an N vacancy with added F near the interface of Si3N4 on the polar faces of Al0.25Ga0.75N, 3.9 Å into the Al0.25Ga0.75N from interface 1, the metal face, (0001), of Al0.25Ga0.75N against Si3N4 by HSE (remark: one site in one model) → net spin moment (charge state 0) 0.00 μB, length of the F atom's shortest bond, to Ga (charge state 0) 1.866 Å, intrinsic atomic orbital (IAO) charge of the F atom (charge state 0) -0.46 e